Simulation summary

amorphous mixed oxide of indium, gallium and zinc in the atomic proportions 1:4:1, Zn atom (with a share of the trapped electrons; neighbours O at 1.96, 1.99 and 2.04 Å; nearest metal Ga at 2.39 Å; 4.61 Å from the defect) at an O vacancy holding one H (charge -1; as H on metal; the missing O was bonded to 1 In, 1 Ga and 2 Zn; nearest metals Zn at 1.9 Å, Zn at 2.0 Å, Ga at 2.2 Å, In at 2.2 Å and Ga at 3.4 Å) by LAK on r2SCAN geometries (remark: such values missed their lab check; a learned potential made the glass; metals trap two of the electrons, and in HSE06 such forms are almost never as stable as charge +1; includes a lasting rearrangement of the glass) -> quadrupole coupling C_Q of ⁶⁷Zn 12.3 MHz, field-gradient asymmetry η 0.48
wurtzite AlN (P63mc), Be on Al's site next to C on N's site, charge +4, C1 symmetry, local vibrational mode: the highest of 3, mainly a stretch of N-C by PBEsol at r2SCAN's lattice -> harmonic wavenumber (72-site cell, one k-point) 1168 cm-1
O vacancy near the a-Al2O3/SnO(001) interface, 1.5 Å into the amorphous Al2O3 from interface 2, at a site bonded to 3 Al by TASK (remark: one site in one model; shallow levels aren't counted) -> stable charge across the gap of SnO 0.00 e
amorphous mixed oxide of indium, gallium and zinc in the atomic proportions 2:1:3, Ga atom (bonded to 5 O at 1.83 to 2.13 Å), defect-free, quenched sample 6 by HSE06 on r2SCAN geometries (remark: such values missed their lab check; a learned potential made the glass) -> quadrupole coupling C_Q of ⁷¹Ga -23.3 MHz
bare GaN(10-10), C atom (bonded to H and 2 C; C-C 1.39 Å) of intact adsorbed pyridine, coverage 1.01 per nm² by HSE06 ΔSCF on r2SCAN+rVV10 geometries (remark: its lab check passed, but had no case like this; less sure, as electrons probably drifted into a level that the hole pulls down) -> core-level C 1s binding energy (from the vacuum level of the adsorbate-free surface, calibrated to one measured line) 291.33 eV
Ga2O3 in the amorphous phase, Ga atom (with a share of the trapped electrons; neighbours O at 1.88, 1.90, 2.06 and 2.08 Å; nearest metal Ga at 2.41 Å; 3.46 Å from the defect) at interstitial H (charge -1; as a hydroxyl; nearest metals Ga at 2.4 Å, Ga at 2.6 Å, Ga at 2.6 Å, Ga at 2.7 Å and Ga at 2.8 Å) by r²SCAN (remark: a learned potential made the glass; metals trap two of the electrons; includes a lasting rearrangement of the glass) -> gain of s electrons in the atom's sphere (relative to the same atom without the defect) 0.09
free-standing single-layer hexagonal BN, one impact of a neutral 25 eV F atom, incident along the normal, aimed at a point 0.1 Å from the highest B atom, on a line that passes 0.10 Å from B at the top and 1.38 Å from N at the top, slab at 0 K by r2SCAN molecular dynamics (remark: one trajectory, not a mean) -> greatest depth of the F (below the host's highest atom, negative above it) -0.82 Å, closest approach of the projectile to any B atom 0.92 Å, closest approach of the projectile to any N atom 1.70 Å, greatest recoil energy of any of the slab's B atoms 15.61 eV, greatest recoil energy of any of the slab's N atoms 2.50 eV
CH3CH(CH3)CH3 adsorbed on Al/Cu-terminated θ-CuAl2(101) by r2SCAN+rVV10//rev-vdW-DF2 (remark: the same calculation in rev-vdW-DF2 missed its lab check on binding energies) -> harmonic free energy of adsorption at 10 Pa (200 °C) 0.74 eV, harmonic free energy of adsorption at 10 Pa (300 °C) 0.95 eV, harmonic free energy of adsorption at 10 Pa (400 °C) 1.16 eV
a-InGaO (In:Ga = 2:1), O atom (bonded to 2 In and 1 Ga; 2.53 Å from the defect) at interstitial H (charge -1; as a hydroxyl; nearest metals In at 2.6 Å, In at 2.6 Å, In at 2.8 Å, In at 2.9 Å and In at 3.3 Å) by LAK on r2SCAN geometries (remark: such values missed their lab check; a learned potential made the glass; metals trap two of the electrons, and in HSE06 such forms are almost never as stable as charge +1) -> quadrupole coupling C_Q of ¹⁷O 4.03 MHz
Mo2C (molybdenum hemicarbide) (Pbcn), chlorine interstitial, most stable site, Cl next to 6 Mo and 3 C, host C displaced off the lattice sites by r²SCAN (remark: rough, from a coarse k-mesh) -> relaxation volume 15.8 Å³
amorphous TiSi2O6, one NH3 molecule, at one cell's bottleneck, in a ring of 3 Ti, 6 Si and 9 O atoms, centred 2.25 Å from the nearest atom of the undisturbed glass, closest contact H to O 1.79 Å by transition-state theory on r2SCAN+rVV10 (remark: not checked against measurements; a learned potential made the glass; bonds of the glass change; may hold only below about 10^-7 Pa; counted from a lower form of the glass; a lower path may be missing; uncertain by an order of magnitude or more; a real film may be far more permeable) -> log10 of the permeability in mol/(m s Pa) (that cell's, dilute gas, 25 °C) -22.4
Mn diffusion along the Σ19 (331)[1-10] symmetric tilt grain boundary in fcc Cu by r²SCAN (remark: this method missed its lab check) -> activation energy including any defect formation (along [1-10]) 1.23 eV, activation energy including any defect formation (along [11-6]) 1.45 eV, activation energy in the easiest direction minus the bulk's -0.66 eV, activation energy in the easiest direction minus the bulk's, plus the segregation energy -0.88 eV